MACE-MPA-0 (machine-learned potential) gives monoclinic Ge4InBiSb2Te10 in Pm, no. 6 (remark: doubtful: the cell and its end members may not have kept one structure) an alloy formation enthalpy from the Cm parent compounds Ge2BiSbTe5 and Ge2InSbTe5 of 0.642 meV atom⁻¹.